Q: What does PBE0 give for Zn₂HfO₄ in Cmmm?
A: The calculated Eg (direct) is 4.777 eV, the G_VRH is 61.69 GPa, the E_VRH is 165.3 GPa, the VRH Poisson's ratio is 0.340, the polycrystalline longitudinal sound velocity is 5.856 km/s and the aggregate shear-wave velocity VS is 2.885 km/s.

Task: estimate the MGGAC result for InAl₃N₄ in P3m1.
Answer: calculated Eg (direct) 2.032 eV

Task: estimate the r2SCAN+D4+SOC result for C3BrN in P21/m.
Answer: calculated Eg (direct) 3.889 eV

Task: estimate the HSE06+D3 result for boron tribromide in P6₃/m (at 2 GPa).
Answer: calculated Eg (direct) 5.028 eV

Task: estimate the HISS+SOC result for Ga₄Te₃Se in P3m1 (+1.5% shear strain between [0001] and [11-20]).
Answer: calculated Eg (direct) 1.242 eV

Q: What does HSE06 give for LiHg2AlSe4 in I-4 (+1% biaxial strain in the (110) plane)?
A: The calculated Eg (direct) is 1.752 eV.

Q: What does TPSSh give for In₄S₄TeSe in Imm2 (+4.5% shear strain between [010] and [001])?
A: The calculated Eg (direct) is 2.367 eV.

Task: estimate the HISS result for In₂TaAsO₈ in Cmmm.
Answer: calculated Eg (direct) 3.954 eV, directionally averaged hole effective mass (harmonic mean) 1.774 m₀, G_VRH 102.4 GPa, E_VRH 266.3 GPa, VRH Poisson's ratio 0.300 and polycrystalline longitudinal sound velocity 6.929 km/s

Q: What does r2SCAN0 give for Cs₂CN₂ in C2/m?
A: The calculated Eg (direct) is 4.942 eV.

Q: What does sX-LDA give for Sc₂AlN₃ in P3̄m1 (+1.6% biaxial strain in the (0001) plane)?
A: The calculated Eg (direct) is 2.844 eV.

Q: What does r²SCAN give for GeSi₅ in I4̄m2 (-2% uniaxial strain along [110])?
A: The calculated Eg (direct) is 0.733 eV.

Task: estimate the HSE06+D3 result for arsenic triselenide in R3̄m (+3.6% biaxial strain in the (0001) plane, other dimensions held).
Answer: calculated Eg (direct) 0.881 eV, E_strained − E_unstrained 24.74 meV atom⁻¹ and half-trace of the in-plane stress tensor (compression negative) 4.536 GPa
Experimentally, unstrained As2Se3 (phase not stated) has a smallest direct gap of 2.0 eV (single crystal, 300 K, optical absorption).

Task: estimate the DD-r2SCANH result for Cs₅AuO₂S in P4/mmm.
Answer: calculated Eg (direct) 3.589 eV

Task: estimate the DD-r2SCANH result for CdHgS₂ in R3m.
Answer: calculated Eg (direct) 1.138 eV

Task: estimate the r²SCAN result for RhAlCl₆ in C2.
Answer: calculated Eg (direct) 2.306 eV

Task: estimate the BLYP result for calcium hexafluoroplumbate in Fm3̄m (at 8 GPa).
Answer: calculated Eg (direct) 3.942 eV

Q: What does HSE06 give for MgCd3Zn2Se6 in P3m1 (+0.8% biaxial strain in the (11-20) plane)?
A: The calculated Eg (direct) is 1.738 eV, the E_strained − E_unstrained is 0.897 meV atom⁻¹ and the half-trace of the in-plane stress tensor (compression negative) is 0.677 GPa.

Task: estimate the revTPSS result for BaAg₂Te₂ in I4/mmm.
Answer: calculated Eg (direct) 0.781 eV

Q: What does DSH+SOC give for BeCdGe₂As₄ in I4̄ (+1% uniaxial strain along [001])?
A: The calculated Eg (direct) is 0.989 eV.

Task: estimate the HSE06 result for LaLu₃O₆ in Pmn2₁ (+2% biaxial strain in the (100) plane).
Answer: calculated Eg (direct) 3.961 eV

Q: What does GW (G₀W₀@r2SCAN) give for Mg2TiO4 in C2/m?
A: The calculated Eg (direct) is 4.913 eV.

Q: What does M05 give for K₃HCl₂ in P3̄m1 (+0.75% uniaxial strain along [11-20])?
A: The calculated Eg (direct) is 6.179 eV.

Task: estimate the GW (G₀W₀@HSE06) result for wurtzite magnesium telluride.
Answer: calculated Eg (direct) 4.156 eV
In the lab, it shows a band gap of 3.49 eV (β, wurtzite, direct).

Q: What does HSE06 give for Ga₃BAsSb₂P in Pm (remark: doubtful)?
A: The calculated Eg (direct) is 0.422 eV.

Q: What does HSE06 give for NaLiCs₂S₂ in C2/m?
A: The calculated Eg (direct) is 3.093 eV.

Task: estimate the HSE06 result for Na₂Mg₂PBi in P4mm.
Answer: calculated Eg (direct) 1.059 eV

Q: What does HSE06 give for InGaAl₄P₆ in P3m1 (-3% biaxial strain in the (0001) plane, other dimensions held)?
A: The calculated Eg (direct) is 2.644 eV.

Q: What does SG4 give for Zn5S2Se2Te in R3m (+1.5% biaxial strain in the (10-10) plane) (remark: doubtful: the gap is so narrow that the bands may be crossed or inverted)?
A: The calculated Eg (direct) is 0.082 eV.

Task: estimate the AM05 result for Li3ClI2 in Imm2 (-1.5% biaxial strain in the (001) plane).
Answer: calculated Eg (direct) 4.265 eV

Task: estimate the PBEsol result for GaAlS2Se in Cm (-0.5% biaxial strain in the (100) plane).
Answer: calculated Eg (direct) 1.920 eV

Task: estimate the HSE06 result for NaMgBN2 in I-4m2 (-1.5% uniaxial strain along [001]).
Answer: calculated Eg (direct) 4.084 eV

Q: What does MN12-SX give for Cs₂KOCl in P4/mmm (remark: doubtful: the run may have ended in a false, metastable or unconverged electronic or spin state)?
A: The calculated Eg (direct) is 0.809 eV.